| crystal | space group | case | theory | remark | result |
|---|---|---|---|---|---|
| ordered W₀.₅Mo₀.₅S₂ | P6̄m2, No. 187 | (0001)-plane biaxial strain: +3% | GFN1-xTB (tight binding) | doubtful: it relaxed to a cell whose proportions differ from the given one's by over 8% | reciprocal of the direction-averaged inverse hole effective mass 0.642 m₀; energy difference ΔE with respect to the unstrained lattice 19.63 meV atom⁻¹; average in-plane stress (tensile positive) 5.788 GPa |
| YSc₂AlN₄ | Cm, No. 8 | (100)-plane biaxial strain: +0.75% | DFT-LDA | doubtful: the gap is so narrow that the bands may be inverted | reciprocal of the direction-averaged inverse hole effective mass 0.456 m₀ |
| Li₂SbNbO₆ | R3̄, No. 148 | - | DFT (PBEsol) | - | reciprocal of the direction-averaged inverse hole effective mass 2.093 m₀ |
| Ca₂ZrSnO₆ | P4/mmm, No. 123 | - | DFT (PBE) | doubtful | reciprocal of the direction-averaged inverse hole effective mass 1.407 m₀ |
| rock-salt LiCl | Fm-3m | +4.5% biaxial strain in the (110) plane | DFT (PBEsol) | doubtful | reciprocal of the direction-averaged inverse hole effective mass 1.100 m₀ |
| SnSi₅C₆ | P3m1, No. 156 | - | DFT (PBEsol) | - | reciprocal of the direction-averaged inverse hole effective mass 0.612 m₀ |
| Pb₃CdSSe₃ | R3m, No. 160 | (0001)-plane biaxial strain: +1% | DFT (PBE) | - | reciprocal of the direction-averaged inverse hole effective mass 0.224 m₀; energy difference ΔE with respect to the unstrained lattice 1.345 meV atom⁻¹; average in-plane stress (tensile positive) 0.743 GPa |
| ordered AlAs₀.₅Sb₀.₅ | R3m, No. 160 | - | DFT-LDA | - | reciprocal of the direction-averaged inverse hole effective mass 0.203 m₀; shear modulus (VRH average) 35.08 GPa; Hill-averaged Young's modulus 88.97 GPa; elastic tensor component C11 116.2 GPa; elastic tensor component C12 39.71 GPa |
| Pb₃ZrHfSnO₉ | Pm, No. 6 | under uniaxial strain of +1% in the [100] direction, other dimensions fixed | DFT (PBEsol) | - | reciprocal of the direction-averaged inverse hole effective mass 0.772 m₀; energy difference ΔE with respect to the unstrained lattice 0.669 meV atom⁻¹; uniaxial normal stress (compression negative) 1.934 GPa |
| potassium lutetium sulfide | R3̄m, No. 166 | - | DFT (PBEsol) | - | reciprocal of the direction-averaged inverse hole effective mass 0.474 m₀ |
| InB2N3 | C2/m | - | DFT-LDA | doubtful: the gap is so narrow that the bands may be inverted | reciprocal of the direction-averaged inverse hole effective mass 0.356 m₀ |
| AlNO₄ | P3₁21, No. 152 | - | DFT (PBEsol) | doubtful | reciprocal of the direction-averaged inverse hole effective mass 6.438 m₀ |
| BeCd₂ZnSe₄ | Pm, No. 6 | under biaxial strain of +1.5% in the (100) plane, other dimensions fixed | mBJ | - | reciprocal of the direction-averaged inverse hole effective mass 0.529 m₀ |
| barium tetrafluorostannate | P4/nmm, No. 129 | (001)-plane biaxial strain: -2.4% | PBE+D3(BJ) | - | reciprocal of the direction-averaged inverse hole effective mass 2.135 m₀; energy difference ΔE with respect to the unstrained lattice 4.615 meV atom⁻¹; average in-plane stress (tensile positive) -1.725 GPa |
| ZrSi₇C₈ | P3m1, No. 156 | - | DFT (PBE) | - | reciprocal of the direction-averaged inverse hole effective mass 0.883 m₀ |
| WMoS₂Se₂ | Pm, No. 6 | (001)-plane biaxial strain: -1.5% | PBE+D3(BJ) | - | reciprocal of the direction-averaged inverse hole effective mass 0.849 m₀; energy difference ΔE with respect to the unstrained lattice 7.072 meV atom⁻¹; average in-plane stress (tensile positive) -4.062 GPa |
| GeSi₅C₆ | P3m1, No. 156 | - | DFT (PBEsol) | - | reciprocal of the direction-averaged inverse hole effective mass 0.605 m₀ |
| ordered Ge₀.₅Si₀.₅O₂ | P6̄m2, No. 187 | - | DFT (PBE) | doubtful | reciprocal of the direction-averaged inverse hole effective mass 1.858 m₀ |
| PZO | P4mm, No. 99 | - | DFT (PBE) | - | reciprocal of the direction-averaged inverse hole effective mass 0.578 m₀ |
| InB₅N₃P₃ | Amm2, No. 38 | - | PBE+D3(BJ) | - | reciprocal of the direction-averaged inverse hole effective mass 0.141 m₀ |
| AlGaZnO₄ | R3m, No. 160 | - | PBE+D3(BJ) | doubtful | reciprocal of the direction-averaged inverse hole effective mass 1.188 m₀ |
| InS | - | sheet, +1.5% uniaxial strain in its plane, at right angles to a shortest lattice vector | DFT (PBEsol) | doubtful | reciprocal of the direction-averaged inverse hole effective mass 3.297 m₀ |
| gold monochloride | - | 2D sheet, in-plane ε_xx = ε_yy = -1% | WC | - | reciprocal of the direction-averaged inverse hole effective mass 0.558 m₀ |
| SnPtS4 | P2/m | +2% biaxial strain in the (001) plane | PBE+D3(BJ) | - | reciprocal of the direction-averaged inverse hole effective mass 0.565 m₀; energy difference ΔE with respect to the unstrained lattice 4.998 meV atom⁻¹; average in-plane stress (tensile positive) 2.024 GPa |